Calculated properties

ωB97M(2)//PBE0-D3(BJ) run on gas-phase reaction SiH2Me2 → SiMe2 + H2 finished: reaction enthalpy at 298 K = 235.1 kJ mol⁻¹
RPBE//rev-vdW-DF2 run on reaction Ru(EtCp)2(g) + 14 NH3(g) → Ru(s) + 14 HCN(g) + 23 H2(g) (remark: this method missed its lab check, putting depositions too far uphill) finished: electronic energy of reaction = 28.82 eV, Gibbs free energy change at 200 °C for gaseous reactants and products each at 1 bar = 9.28 eV, Gibbs free energy change at 300 °C for gaseous reactants and products each at 1 bar = 6.33 eV, Gibbs free energy change at 400 °C for gaseous reactants and products each at 1 bar = 3.31 eV
ωB97M-V//ωB97X-D3(BJ) run on gaseous FeF(CO)4, name: tetracarbonylfluoroiron (remark: not checked against measurements; far from the other functionals; a ground state's spin is unsure) finished: adiabatic IP = 7.43 eV
DFT-r2SCAN run on wurtzite GaN co-doped with Zn (8.33% of cation sites) and Ti (8.33% of cation sites), (0001)-oriented film at +2% biaxial strain, single Ga₄₀Zn₄Ti₄N₄₈ special quasirandom structure (remark: not checked against measurements) finished: lattice constant a = 3.267 Å, c = 5.125 Å
DFT-HSE06 run on substitutional Ge at the B site with an adjacent H adatom in a freestanding h-BN monolayer finished: equilibrium charge state at midgap = 0.00 e, exclusively stable charge state = 0.00 e
r²SCAN+SOC + Boltzmann transport run on alpha-MoSi2 (I4/mmm) (remark: the same calculation in r2SCAN missed its lab check) finished: ρph along the a axis at 295 K = 18.2 micro-ohm cm, electrical resistivity due to phonon scattering at 295 K, current along c = 12.2 micro-ohm cm, directionally averaged electron-phonon resistivity at 295 K = 15.7 micro-ohm cm
HSE06 on r²SCAN geometries run on amorphous 2:1:1 indium-gallium-zinc oxide, O atom (of a hydroxyl; neighbours Ga at 1.96 Å (which has 4 O), Ga at 2.20 Å (5 O), In at 2.37 Å (5 O); H at 0.976 Å; 0.98 Å from the defect) at interstitial H (charge -1; as a hydroxyl; nearest metals Ga at 2.5 Å, Ga at 2.6 Å, In at 2.8 Å, Ga at 3.1 Å and Ga at 3.1 Å) (remark: such values missed their lab check; a learned potential made the glass; it may ionize in a larger cell; metals trap two of the electrons, and in HSE06 such forms are almost never as stable as charge +1; includes a lasting rearrangement of the glass) finished: ¹⁷O C_Q = -6.17 MHz, EFG asymmetry parameter η = 0.05
harmonic transition-state theory on optB88-vdW//rev-vdW-DF2 run on the reaction NH3* → NH2* + H* on Si-terminated TaSi2(10-12) (remark: the same calculation in rev-vdW-DF2 missed its lab check on barriers) finished: 200 °C forward rate constant, log10(k/s⁻¹) = 3.6, 300 °C forward rate constant, log10(k/s⁻¹) = 5.2, 400 °C forward rate constant, log10(k/s⁻¹) = 6.3, base-10 logarithm of the per-site reverse rate constant in s⁻¹ at 300 °C and unit coverages = -1.4, log10 of the reaction probability per incident gas molecule at 300 °C = -4.0
TASK on r²SCAN+rVV10 geometries run on short-circuited Mo(110)/Hf₀.₅Zr₀.₅O₂(001)/Mo(110) capacitor with a polar Pca2_1 film, 8 cation planes thick, ordered alloy, bcc Mo strained to fit the film, abrupt single-domain model, polarization counted from cubic fluorite, with Nb in place of all the outermost cations and 1/2 O added for each outermost cation at its top interface, polarized toward the top interface (remark: the same calculation in HSE06 missed its lab check) finished: n-type SBH (polarization away from the interface) = 1.99 eV, n-type SBH (polarization into the interface) = 2.01 eV, p-type SBH (polarization away from the interface) = 3.34 eV, depth of the valence-band maximum below the electrode Fermi level (P toward the interface) = 3.32 eV
G0W0@r²SCAN + r²SCAN relaxation energies run on zinc blende GeSi, Ru_Si (remark: less sure for a partly filled d or f shell; a charge may not be stable; not converged with the cell's size; not checked against measurements) finished: trap level Et − Ev (0/-1) = 1.11 eV
B3LYP-D4/C-PCM run on TS1 (aqueous Si–O cleavage by H₂PO₄⁻, Si(OSiH₃)₃-OH cluster model of SiO₂), 3 further explicit waters, etchant at 1 mol/L, associative path; at this point: Si-O forms finished: Si–O_LG distance (LG: leaving group) = 1.660 Å, magnitude of the unstable-mode frequency = 97 cm^-1, bond-forming Si–O distance = 2.170 Å, forming bond–leaving group bond angle = 83 °
RPBE + defect scattering theory run on nickel monosilicide (Pnma), Ti_Ni (remark: not checked against measurements) finished: orientationally averaged specific residual resistivity (dilute limit) = 43.0 μΩ cm per at.%
PBEsol ΔSCF on r²SCAN+rVV10 geometries run on bare Ir(111), O atom (bonded to N) of intact adsorbed NO, coverage 0.98 per nm² (remark: not checked against measurements) finished: O 1s binding energy shift relative to O bonded to 2 H in gas-phase H₂O, with the work function of the adsorbate-free surface added = -3.61 eV
DFT-r2SCAN run on InGaZnO₄ (amorphous, quench rate = 3 K/ps), O atom (bonded to 1 In, 1 Ga and 2 Zn; 3.78 Å from the defect) at interstitial H (charge +1; as a hydroxyl; nearest metals In at 2.3 Å, Zn at 2.4 Å, Zn at 2.4 Å, Ga at 2.7 Å and In at 2.8 Å) (remark: not checked against measurements; a learned potential made the glass; includes a lasting rearrangement of the glass; without the cell's charged background, about 0.2 eV higher per unit of positive charge; with the core hole its sign may differ) finished: initial-state O 1s core-level binding energy shift relative to the O average in the defect-free film = 0.12 eV, initial-state contribution to the O 1s binding energy shift, referenced to the same atom with no defect present = -0.04 eV
binary-encounter-Bethe (BEB) theory on Hartree-Fock orbitals with an ωB97M-V threshold run on gaseous GaMe3(SMe2), name: (dimethyl sulfide)trimethylgallium (remark: not checked against measurements) finished: total cross section for ionization by electron impact at 10 eV = 0.391 Å², total cross section for ionization by electron impact at 12 eV = 1.32 Å², total cross section for ionization by electron impact at 15 eV = 3.26 Å², total cross section for ionization by electron impact at 20 eV = 8.16 Å², total cross section for ionization by electron impact at 30 eV = 15.1 Å², total cross section for ionization by electron impact at 50 eV = 20.7 Å²
HSE06 on r²SCAN geometries run on amorphous indium-zinc oxide (2:1 In:Zn), O atom (bonded to 2 In and 2 Zn; 3.15 Å from the defect) at interstitial H (charge +1; as a hydroxyl; nearest metals Zn at 2.3 Å, In at 2.6 Å, In at 2.7 Å, In at 2.8 Å and In at 2.8 Å) (remark: such values missed their lab check; a learned potential made the glass) finished: ¹⁷O C_Q = 1.56 MHz